{"formula": "periodically repeated stack of (100)-oriented TiO2 and ZrO2 layers on a common anatase lattice", "case": "2 + 2 cation planes per period, cell relaxed to zero stress, P2/c", "xc": "PBEsol", "remark": "not checked against measurements", "lowest zone-center optical phonon (48-atom cell, no LO-TO splitting) [cm-1]": 32, "highest zone-center optical phonon (48-atom cell, no LO-TO splitting) [cm-1]": 828}
{"formula": "rs-MgO (16-f.u. supercell, 4 Mg replaced with Ba)", "case": "one special quasirandom structure, stress-free, space group P1", "xc": "PBEsol", "remark": "not checked against measurements; the rock-salt cell is probably only metastable; the rock-salt cell is partly reconstructed", "lowest zone-center optical phonon (32-atom cell, no LO-TO splitting) [cm-1]": 48}
{"formula": "rock-salt MgO with 2 Sc and 2 Li on Mg sites in a 16-formula-unit supercell", "case": "lowest-energy config. found, stress = 0, SG C2/m", "xc": "PBEsol", "remark": "not checked against measurements", "lowest zone-center optical phonon (32-atom cell, no LO-TO splitting) [cm-1]": 202, "highest zone-center optical phonon (32-atom cell, no LO-TO splitting) [cm-1]": 639}
{"formula": "rock-salt MgO with 6 Be for Mg in 16 formula units", "case": "one quasi-random cell, stress-free, space group P1", "xc": "PBEsol", "remark": "not checked against measurements; the rock-salt cell is probably only metastable; the rock-salt cell is far from its ideal form", "lowest zone-center optical phonon (32-atom cell, no LO-TO splitting) [cm-1]": 116}
{"formula": "(P + N)-doped rutile TiO2 (16-f.u. cell, 1 Ti replaced with P, 1 O replaced with N)", "case": "lowest-energy config. found, stress = 0, SG Cm", "xc": "PBEsol", "remark": "not checked against measurements; the rutile cell is partly reconstructed; the rutile cell can't hold a distortion that may lower it", "lowest zone-center optical phonon (48-atom cell, no LO-TO splitting) [cm-1]": 73, "highest zone-center optical phonon (48-atom cell, no LO-TO splitting) [cm-1]": 1117}